Simulation summary

CH3C(CH3)OH* dissociation to CH3C(CH3)O* + H* at the (110) surface of tungsten by harmonic transition-state theory on RPBE//rev-vdW-DF2 -> log10 of the forward rate constant in s⁻¹ (200 °C) 8.2, log10 of the forward rate constant in s⁻¹ (300 °C) 9.1, log10 of the forward rate constant in s⁻¹ (400 °C) 9.7, log10 of the backward rate constant in s⁻¹ (300 °C, per site at unit coverages) -2.9
Ru–CH3 bond cleavage in adsorbed Ru(CH3), giving Ru* + CH3*, on Ru(0001) by harmonic transition-state theory on RPBE//rev-vdW-DF2 -> log10 of the forward rate constant in s⁻¹ (200 °C) 3.1, log10 of the forward rate constant in s⁻¹ (300 °C) 4.6, log10 of the forward rate constant in s⁻¹ (400 °C) 5.7, log10 of the backward rate constant in s⁻¹ (300 °C, per site at unit coverages) 8.2
reaction Rh(acac)* + H* → Rh* + Hacac* on Si-terminated MnP-type RhSi(011) (axes b < a < c), Hacac: acetylacetone (enol), acac: acetylacetonate by harmonic transition-state theory on optB88-vdW//rev-vdW-DF2 (remark: the same calculation in rev-vdW-DF2 missed its lab check on barriers; the saddle is only one stage's, and another may be higher; the barrier may be far too high, as the path may not begin at the reactant's lowest pose; DFT didn't follow the whole path) -> log10 of the forward rate constant in s⁻¹ (200 °C, per site at unit coverages) -5.2, log10 of the forward rate constant in s⁻¹ (300 °C, per site at unit coverages) -1.7, log10 of the forward rate constant in s⁻¹ (400 °C, per site at unit coverages) 0.8, log10 of the backward rate constant in s⁻¹ (300 °C, per site at unit coverages) 10.2
surface reaction SiI3OC(CH3)(CHC(CH3)(O))(ads) → acac(ads) + SiI3(ads) on PtSi(011) with Si termination (lattice parameters b < a < c), acac: acetylacetonate by harmonic transition-state theory on rev-vdW-DF2 (remark: this method missed its lab check on barriers; a lower, chelated state may have been missed; only an estimate, as no saddle converged) -> log10 of the forward rate constant in s⁻¹ (200 °C) 2.4, log10 of the forward rate constant in s⁻¹ (300 °C) 4.4, log10 of the forward rate constant in s⁻¹ (400 °C) 5.9
bond scission in Mo(NH3)(PF3)* to give Mo(PF3)* and NH3* on a β-Mo2N(001) slab terminated by Mo and N atoms by harmonic transition-state theory on rev-vdW-DF2 (remark: this method missed its lab check on barriers) -> log10 of the forward rate constant in s⁻¹ (200 °C) 8.4, log10 of the forward rate constant in s⁻¹ (300 °C) 9.1, log10 of the forward rate constant in s⁻¹ (400 °C) 9.6
the reaction CH2NC* → CH2* + CN* on Ni/Si-terminated NiSi(111) by harmonic transition-state theory on optB88-vdW//rev-vdW-DF2 (remark: the same calculation in rev-vdW-DF2 missed its lab check on barriers; the surface itself rearranges) -> log10 of the forward rate constant in s⁻¹ (200 °C) -0.7, log10 of the forward rate constant in s⁻¹ (300 °C) 1.9, log10 of the forward rate constant in s⁻¹ (400 °C) 3.7, log10 of the backward rate constant in s⁻¹ (300 °C, per site at unit coverages) -2.7
reaction Rh(acac)(cod)* → Rh(cod)* + acac* on Rh(111) precovered with 5.1 H per nm², 1.57 nm² cell, acac: acetylacetonate, cod: 1,5-cyclooctadiene by harmonic transition-state theory on r²SCAN+rVV10//rev-vdW-DF2 (remark: the same calculation in rev-vdW-DF2 missed its lab check on clean surfaces' barriers; DFT didn't follow the whole path; an earlier saddle may be higher; the slab's lower magnetic state isn't used; may be too fast, as any rise to the separated fragments isn't counted) -> log10 of the forward rate constant in s⁻¹ (200 °C) 9.2, log10 of the forward rate constant in s⁻¹ (300 °C) 10.0, log10 of the forward rate constant in s⁻¹ (400 °C) 10.5, log10 of the reaction probability per collision from the gas (300 °C, if the layer doesn't block it) 0.0
reaction cyclo[CH(Si)CHCHCHCH]* → (Cp)* + Si* on Si-terminated C54-TiSi2(111) by harmonic transition-state theory on RPBE//rev-vdW-DF2 (remark: the surface itself rearranges) -> log10 of the forward rate constant in s⁻¹ (200 °C) 13.0, log10 of the forward rate constant in s⁻¹ (300 °C) 13.1, log10 of the forward rate constant in s⁻¹ (400 °C) 13.1, log10 of the backward rate constant in s⁻¹ (300 °C, per site at unit coverages) 9.6
MoOCl3* dissociation to MoCl3* + O* at the (110) surface of molybdenum by harmonic transition-state theory on optB88-vdW//rev-vdW-DF2 (remark: the same calculation in rev-vdW-DF2 missed its lab check on barriers; it probably has a faster way to split; further bonds break past the saddle) -> log10 of the forward rate constant in s⁻¹ (200 °C) 7.0, log10 of the forward rate constant in s⁻¹ (300 °C) 8.0, log10 of the forward rate constant in s⁻¹ (400 °C) 8.7, log10 of the backward rate constant in s⁻¹ (300 °C, per site at unit coverages) 8.6, log10 of the reaction probability per collision from the gas (300 °C) 0.0
reaction Ir(EtCp)(cod)* + O* → Ir(cyclo[CCH2CH2CHCHCH2CH2CH])(EtCp)* + OH* on Ir(111), cod: 1,5-cyclooctadiene by harmonic transition-state theory on RPBE//rev-vdW-DF2 (remark: a lower path, on which other bonds change too, may exist) -> log10 of the forward rate constant in s⁻¹ (200 °C, per site at unit coverages) -1.7, log10 of the forward rate constant in s⁻¹ (300 °C, per site at unit coverages) 0.9, log10 of the forward rate constant in s⁻¹ (400 °C, per site at unit coverages) 2.7, log10 of the backward rate constant in s⁻¹ (300 °C, per site at unit coverages) -4.2
scission of surface-bound CH3OH into surface-bound CH3 and OH on the Al/Co termination of CoAl(110) by harmonic transition-state theory on rev-vdW-DF2 (remark: this method missed its lab check on barriers; the program warned about an electronic state) -> log10 of the forward rate constant in s⁻¹ (200 °C) 1.4, log10 of the forward rate constant in s⁻¹ (300 °C) 3.5, log10 of the forward rate constant in s⁻¹ (400 °C) 4.9, log10 of the backward rate constant in s⁻¹ (300 °C, per site at unit coverages) -7.3, log10 of the reaction probability per collision from the gas (300 °C) -7.3
the reaction SiH2Cl* → SiH2* + Cl* on Si-terminated ZrSi2(021) (axes c < a < b) by harmonic transition-state theory on r²SCAN+rVV10//rev-vdW-DF2 (remark: the same calculation in rev-vdW-DF2 missed its lab check on barriers; the barrier may be too low, as DFT didn't follow the whole path) -> log10 of the forward rate constant in s⁻¹ (200 °C) 8.6, log10 of the forward rate constant in s⁻¹ (300 °C) 9.2, log10 of the forward rate constant in s⁻¹ (400 °C) 9.6, log10 of the backward rate constant in s⁻¹ (300 °C, per site at unit coverages) 3.4